First-principles data

Sc4AsTe3 (space group I4/mmm) was studied in DFT (r2SCAN), where its small-sphere absorption in water over the 400–700 nm range equals 11 μm²/μm³ and its small-sphere absorption in water over the 700–1350 nm range equals 18 μm²/μm³.
Within DFT (r2SCAN), IrHfSc (space group No. 62) is found to have a small-sphere absorption in water over the 400–700 nm range of 13 μm²/μm³ and a small-sphere absorption in water over the 700–1350 nm range of 6.2 μm²/μm³.
Within DFT (r2SCAN), Zn12Pd5Ba2 (space group No. 166) is found to have a small-sphere absorption in water over the 400–700 nm range of 23 μm²/μm³ and a small-sphere absorption in water over the 700–1350 nm range of 3.8 μm²/μm³.
Within DFT (r2SCAN), Au4ScSi2 (space group No. 65) is found to have a small-sphere absorption in water over the 400–700 nm range of 16 μm²/μm³ and a small-sphere absorption in water over the 700–1350 nm range of 5.6 μm²/μm³.
RhSc6As2 (space group No. 189) was studied in DFT (r2SCAN), where its small-sphere absorption in water over the 400–700 nm range equals 17 μm²/μm³ and its small-sphere absorption in water over the 700–1350 nm range equals 6.0 μm²/μm³.
Within DFT (r2SCAN), InScLa2 (space group No. 139) is found to have a small-sphere absorption in water over the 400–700 nm range of 15 μm²/μm³ and a small-sphere absorption in water over the 700–1350 nm range of 4.5 μm²/μm³.
Within DFT (r2SCAN), AgCu4Dy (space group No. 216) is found to have a small-sphere absorption in water over the 400–700 nm range of 20 μm²/μm³ and a small-sphere absorption in water over the 700–1350 nm range of 7.4 μm²/μm³.
SnPdRhLaSb (space group No. 129) was studied in DFT (r2SCAN), where its small-sphere absorption in water over the 400–700 nm range equals 21 μm²/μm³ and its small-sphere absorption in water over the 700–1350 nm range equals 8.7 μm²/μm³.
Au2AgSc3 (space group No. 123) was studied in DFT (r2SCAN), where its small-sphere absorption in water over the 400–700 nm range equals 27 μm²/μm³ and its small-sphere absorption in water over the 700–1350 nm range equals 9.7 μm²/μm³.
Within DFT (r2SCAN), Y5In2O2 (space group Imma) is found to have a small-sphere absorption in water over the 400–700 nm range of 19 μm²/μm³ and a small-sphere absorption in water over the 700–1350 nm range of 5.7 μm²/μm³.
Rh6La2Sb (space group No. 12) was studied in DFT (r2SCAN), where its small-sphere absorption in water over the 400–700 nm range equals 17 μm²/μm³ and its small-sphere absorption in water over the 700–1350 nm range equals 4.2 μm²/μm³.
ZnZrMgSc (space group No. 216) was studied in DFT (r2SCAN), where its small-sphere absorption in water over the 400–700 nm range equals 17 μm²/μm³ and its small-sphere absorption in water over the 700–1350 nm range equals 5.5 μm²/μm³.
InPtSi (space group No. 129) was studied in DFT (r2SCAN), where its small-sphere absorption in water over the 400–700 nm range equals 21 μm²/μm³ and its small-sphere absorption in water over the 700–1350 nm range equals 5.4 μm²/μm³.
Within DFT (r2SCAN), Al2Au6Zr (space group No. 164) is found to have a small-sphere absorption in water over the 400–700 nm range of 18 μm²/μm³ and a small-sphere absorption in water over the 700–1350 nm range of 5.3 μm²/μm³.
IrMn5 (space group No. 65) was studied in DFT (r2SCAN), where its small-sphere absorption in water over the 400–700 nm range equals 10 μm²/μm³ and its small-sphere absorption in water over the 700–1350 nm range equals 3.9 μm²/μm³.
Ni12AlAs3 (space group P4/mmm) was studied in DFT (r2SCAN), where its small-sphere absorption in water over the 400–700 nm range equals 18 μm²/μm³ and its small-sphere absorption in water over the 700–1350 nm range equals 2.3 μm²/μm³.
Ta3Mo13 (space group Amm2) was studied in DFT (r2SCAN), where its small-sphere absorption in water over the 400–700 nm range equals 9.9 μm²/μm³ and its small-sphere absorption in water over the 700–1350 nm range equals 3.9 μm²/μm³.
BaRhP (space group P213) was studied in DFT (r2SCAN), where its small-sphere absorption in water over the 400–700 nm range equals 17 μm²/μm³ and its small-sphere absorption in water over the 700–1350 nm range equals 6.9 μm²/μm³.
Within r²SCAN+U, CoO2 (cobalt dioxide) (space group No. 58) is found to have a small-sphere absorption in water over the 400–700 nm range of 11 μm²/μm³ and a small-sphere absorption in water over the 700–1350 nm range of 5.2 μm²/μm³.
ZrCu2Na2Se4 (space group No. 12) was studied in DFT (r2SCAN), where its small-sphere absorption in water over the 400–700 nm range equals 14 μm²/μm³ and its small-sphere absorption in water over the 700–1350 nm range equals 1.5 μm²/μm³.
Al5CuMo2 (space group No. 123) was studied in DFT (r2SCAN), where its small-sphere absorption in water over the 400–700 nm range equals 6.9 μm²/μm³ and its small-sphere absorption in water over the 700–1350 nm range equals 2.1 μm²/μm³.
Within DFT (r2SCAN), CoIr2Zn (space group R3m) is found to have a small-sphere absorption in water over the 400–700 nm range of 12 μm²/μm³ and a small-sphere absorption in water over the 700–1350 nm range of 3.6 μm²/μm³.
RhMg2 (space group No. 62) was studied in DFT (r2SCAN), where its small-sphere absorption in water over the 400–700 nm range equals 22 μm²/μm³ and its small-sphere absorption in water over the 700–1350 nm range equals 5.0 μm²/μm³.
Within r²SCAN+rVV10, NiAs-type scandium monotelluride is found to have a small-sphere absorption in water over the 400–700 nm range of 18 μm²/μm³ and a small-sphere absorption in water over the 700–1350 nm range of 12 μm²/μm³.
Within DFT (r2SCAN), PtRu5Sc6 (space group No. 65) is found to have a small-sphere absorption in water over the 400–700 nm range of 16 μm²/μm³ and a small-sphere absorption in water over the 700–1350 nm range of 8.7 μm²/μm³.
Within r²SCAN+rVV10, IrTi3S8 (space group No. 166) is found to have a small-sphere absorption in water over the 400–700 nm range of 12 μm²/μm³ and a small-sphere absorption in water over the 700–1350 nm range of 6.5 μm²/μm³.
Co5Ni4 (space group I4/mmm) was studied in DFT (r2SCAN), where its small-sphere absorption in water over the 400–700 nm range equals 13 μm²/μm³ and its small-sphere absorption in water over the 700–1350 nm range equals 3.5 μm²/μm³.
Within DFT (r2SCAN), ZnAg3Mg2 (space group No. 65) is found to have a small-sphere absorption in water over the 400–700 nm range of 15 μm²/μm³ and a small-sphere absorption in water over the 700–1350 nm range of 2.0 μm²/μm³.
AlNb3Ta2 (space group No. 65) was studied in DFT (r2SCAN), where its small-sphere absorption in water over the 400–700 nm range equals 15 μm²/μm³ and its small-sphere absorption in water over the 700–1350 nm range equals 3.8 μm²/μm³.
Within DFT (r2SCAN), Mg4FeRh5 (space group P4/mmm) is found to have a small-sphere absorption in water over the 400–700 nm range of 18 μm²/μm³ and a small-sphere absorption in water over the 700–1350 nm range of 6.1 μm²/μm³.
Within DFT (r2SCAN), TbRh3B (space group Pm-3m) is found to have a small-sphere absorption in water over the 400–700 nm range of 10 μm²/μm³ and a small-sphere absorption in water over the 700–1350 nm range of 3.5 μm²/μm³.
Sn6In2Ca (space group No. 12) was studied in DFT (r2SCAN), where its small-sphere absorption in water over the 400–700 nm range equals 7.4 μm²/μm³ and its small-sphere absorption in water over the 700–1350 nm range equals 1.9 μm²/μm³.